DFT results

Si dangling bond with three C neighbors and an added Cl atom near the polar 4H-SiC/SiO2 interface, 0.8 Å into the 4H-SiC from interface 1, the Si face, (0001), of 4H-SiC against SiO2 by hybrid DFT (HSE06) (remark: one site in one model) => M_tot (spin) for charge state 0 0.00 Bohr magnetons, d(Cl–Si), shortest bond of the Cl atom, q = 0 2.056 Å, intrinsic atomic orbital (IAO) partial charge of Cl in charge state 0 -0.22 e